DFT results

With r2SCAN+rVV10, we obtain for C11H14N2O (C2/c) an electron m* at 2° relative to the c axis of 1.7 m_e, an effective mass of electrons along the crystallographic b axis of 4.1 m_e and a m_n* at 2° to the bc-plane normal of 10 m_e.

With r2SCAN, we obtain for rutile-type PdF2 a shear modulus of elasticity of 19.2 GPa, a Young's modulus (Y) of 54.1 GPa, a ν of 0.41, a density ρ of 5.69 g/cm3, a bulk modulus −V(∂P/∂V) of 97.6 GPa and a universal anisotropy of 12. Experimentally, it has a density of 5.76 g/cm³ (tetragonal, 298 K).

Calculations on Nb3AsS3 (P6_3/m) with r2SCAN yield a ⟨V_Bader⟩(Nb) of 13.5 Å3, a ⟨V_Bader⟩(As) of 20.6 Å3 and a ⟨V_Bader⟩(S) of 24.3 Å3.

Calculations on Ba2(NO3)(OH)3 (P-62m) with r2SCAN yield an effective mass of electrons of 5.60 m_e.

Calculations on the lanthanum yttrium oxide La3Y13O24 (P1) with r2SCAN yield an elastic modulus c11 of 218 GPa, an elastic modulus c12 of 98.9 GPa, an elastic modulus c13 of 99.9 GPa, an elastic modulus c22 of 224 GPa, an elastic modulus c23 of 101 GPa and an elastic modulus c33 of 227 GPa.

With r2SCAN, we obtain for the barium rhodium boride BaRh4B4 (P4_2/n) a volume per atom of 13.2 Å3/atom.

Calculations on the potassium lithium chromium chloride K3LiCr2Cl9 (P-3m1) with r2SCAN+U yield an energy above hull (E_hull) of 33 meV atom⁻¹ and a density ρ of 2.55 g/cm3.

With r2SCAN+rVV10, we obtain for C2H10CeCl3O3 (P-1) a shear modulus of elasticity of 7.0 GPa, a Young's modulus (Y) of 19.0 GPa, a ν of 0.35, a density ρ of 2.47 g/cm3, a bulk modulus −V(∂P/∂V) of 19.5 GPa and a universal anisotropy of 10.